Simulation summary

Mo$_2$Sb$_3$O$_9$(BO$_3$) (P1, triclinic) / hybrid DFT (HSE06) / theoretical band gap: 3.09 eV
uranyl bromide (UO$_2$Br$_2$) (I4/mmm, tetragonal) / hybrid DFT (HSE06) / theoretical band gap: 2.19 eV
YNb$_3$S$_6$ (Cm, monoclinic) / hybrid DFT (HSE06) / theoretical band gap: 0.91 eV
Sb2(AsO4)(PO4) (Pm) / DD-r2SCANH with spin-orbit coupling / theoretical band gap: 5.78 eV